Calculated properties

AlCu in R-3m was studied in GGA-PBE, where its density of states within about 0.4 eV of the Fermi energy equals 0.328 states/eV per atom.

Si7C3Ge4 in Imm2, orthorhombic was studied in GFN1-xTB (tight binding), where its density of states within about 0.4 eV of the Fermi energy equals 0.066 states/eV per atom.

NbMo3S8 in Imm2 (-0.5% biaxial strain in the (001) plane) was studied in GFN1-xTB (tight binding), where its density of states within about 0.4 eV of the Fermi energy equals 0.328 states/eV per atom.

Within GGA-PBE, VZr4Ti3Si8 in Pm, monoclinic is found to have a density of states within about 0.4 eV of the Fermi energy of 0.453 states/eV per atom.